G0W0 from r2SCAN predicts that barium metaborate [P-1, #2] has a computed smallest vertical QP gap minus fundamental QP gap (G₀W₀ without e–h interaction) of 0.15 eV.
G0W0 from r2SCAN gives ordered Cs0.5Rb0.5Cl [P4/mmm, #123] a computed smallest vertical QP gap minus fundamental QP gap (G₀W₀ without e–h interaction) of 0.00 eV.
G0W0 from r2SCAN predicts that strontium bromate [Cc, #9] has a computed smallest vertical QP gap minus fundamental QP gap (G₀W₀ without e–h interaction) of 0.00 eV.
G0W0 from r2SCAN predicts that aluminium orthoborate [P2_1/c, #14] has a computed smallest vertical QP gap minus fundamental QP gap (G₀W₀ without e–h interaction) of 0.00 eV.